Computed values

LAK gives NiSnS2 (P-3m1) (remark: doubtful: it includes the strain energy of another functional's geometry) a formation energy of -0.1 eV per atom.

PET-OMat-S (machine-learned potential) gives CaMnAsBr (Pmm2) (remark: not the ground state) a formation energy of -0.7 eV per atom.

LDA gives ZnO (P4/nmm) (remark: doubtful: it relaxed to a cell whose proportions differ from the given one's by over 8%) a formation energy of -1.3 eV per atom. As measured, ZnO (zincite, P63mc) has a formation enthalpy of -348 kJ/mol (298 K).

LAK predicts that TiCrCSi (R3m) (remark: doubtful: it includes the strain energy of another functional's geometry) has a formation energy of -0.2 eV per atom.

revPBE gives In3AlN4 (Cm) a formation energy of -0.1 eV per atom.

r²SCAN predicts that a two-dimensional structure of As2Te3 (remark: doubtful: it includes the strain energy of another functional's geometry) has a formation energy of 0.0 eV per atom.

MACE-MPA-0 (machine-learned potential) gives GdTiO2S (P4/mmm) a formation energy of -2.5 eV per atom.

PBEsol gives Ga8P3As5 (Amm2) a formation energy of -0.3 eV per atom.